- Ti2Rh2Au [P4/mbm, No. 127]: r2SCAN mean imaginary dielectric constant ε₂ due to interband transitions at wavelengths of 800 to 2500 nm 42
- Ni4AuSe8 [F-43m, No. 216]: r2SCAN mean imaginary dielectric constant ε₂ due to interband transitions at wavelengths of 800 to 2500 nm 30
- Sc4Rh2CuGa [R-3m, No. 166]: r2SCAN mean imaginary dielectric constant ε₂ due to interband transitions at wavelengths of 800 to 2500 nm 31
- Zr5Si2Sb [I4/mcm]: r2SCAN mean imaginary dielectric constant ε₂ due to interband transitions at wavelengths of 800 to 2500 nm 32
- AgZn [Cm, No. 8]: r2SCAN mean imaginary dielectric constant ε₂ due to interband transitions at wavelengths of 800 to 2500 nm 37
- Ti4ZnGaN2 [P-6m2, No. 187]: r2SCAN mean imaginary dielectric constant ε₂ due to interband transitions at wavelengths of 800 to 2500 nm 40
- Fe2NiGaN [P4/mmm, No. 123]: r2SCAN mean imaginary dielectric constant ε₂ due to interband transitions at wavelengths of 800 to 2500 nm 22
- La4PTe3 [Cmmm, No. 65]: r2SCAN+rVV10 mean imaginary dielectric constant ε₂ due to interband transitions at wavelengths of 800 to 2500 nm 15
- Y5Sn3Ge [P6_3/mcm, No. 193]: r2SCAN mean imaginary dielectric constant ε₂ due to interband transitions at wavelengths of 800 to 2500 nm 27
- Y2RuAl4Ge2 [I4/mmm]: r2SCAN mean imaginary dielectric constant ε₂ due to interband transitions at wavelengths of 800 to 2500 nm 25
- Th4Sb2AsP [P2/m, No. 10]: r2SCAN+rVV10 mean imaginary dielectric constant ε₂ due to interband transitions at wavelengths of 800 to 2500 nm 24
- ThPd6Pb [P4/mmm, No. 123]: r2SCAN mean imaginary dielectric constant ε₂ due to interband transitions at wavelengths of 800 to 2500 nm 25
- TiB (titanium monoboride) [Pnma, No. 62]: r2SCAN mean imaginary dielectric constant ε₂ due to interband transitions at wavelengths of 800 to 2500 nm 15
- TaRu4Ga3 [I4/mmm, No. 139]: r2SCAN mean imaginary dielectric constant ε₂ due to interband transitions at wavelengths of 800 to 2500 nm 12
- Hf3Al7 [C2/m, No. 12]: r2SCAN mean imaginary dielectric constant ε₂ due to interband transitions at wavelengths of 800 to 2500 nm 37
- Nb5Cu4Ge4 [I4/m, No. 87]: r2SCAN mean imaginary dielectric constant ε₂ due to interband transitions at wavelengths of 800 to 2500 nm 38
- Ca3Pd2Pt7 [R-3m, No. 166]: r2SCAN mean imaginary dielectric constant ε₂ due to interband transitions at wavelengths of 800 to 2500 nm 47
- Y4Cu3Bi8 [P-4m2, No. 115]: r2SCAN+rVV10 mean imaginary dielectric constant ε₂ due to interband transitions at wavelengths of 800 to 2500 nm 25
- Sc2CoZnC [P4/mmm, No. 123]: r2SCAN mean imaginary dielectric constant ε₂ due to interband transitions at wavelengths of 800 to 2500 nm 26
- Pa2NiC2 [I4/mmm, No. 139]: r2SCAN mean imaginary dielectric constant ε₂ due to interband transitions at wavelengths of 800 to 2500 nm 21
- La2InSi2 [P4/mbm, No. 127]: r2SCAN mean imaginary dielectric constant ε₂ due to interband transitions at wavelengths of 800 to 2500 nm 28
- SrIr6In12 [R-3m]: r2SCAN mean imaginary dielectric constant ε₂ due to interband transitions at wavelengths of 800 to 2500 nm 33
- Sr3CaPd8 [R3m]: r2SCAN mean imaginary dielectric constant ε₂ due to interband transitions at wavelengths of 800 to 2500 nm 30
- Ti2AgAl [P4/mmm]: r2SCAN mean imaginary dielectric constant ε₂ due to interband transitions at wavelengths of 800 to 2500 nm 32